Computed values

- α-cristobalite SiO2(101) with 4.9 single silanols per nm², reaction Ga-O-H* + SiH(NMe2)3 → Ga-O-SiH(NMe2)2* + HNMe2 (next cycle's ligand exchange; following O-H* + GaMe3 → O-GaMe2* + CH4 and then O-GaMe2* + H2O → O-GaMe(OH)* + CH4 and then O-GaMe(OH)* + H2O → O-Ga(OH)2* + CH4; the grafted Ga is bonded to one O and one OH of the surface), 1.63 nm² cell: HSE06-D3(BJ)//r2SCAN+rVV10 with a ωB97M-V cluster correction (remark: not checked against measurements; the by-product is still bonded; the starting surface has a lower form) net energy change for adsorption plus surface reaction, starting from separated reactants and excluding product desorption -0.95 eV
- cubic Y2O3 (Ia-3), N on O's site next to a vacancy of O, charge 0, spin 1/2, about C1 symmetry, nucleus: Y with 5 O at 2.18 to 2.27 Å, 4.21 Å from the atom with the most spin: PBEsol on HSE06 geometries ∫(ρ↑ − ρ↓) dV over the atom's Voronoi cell 0.190 electrons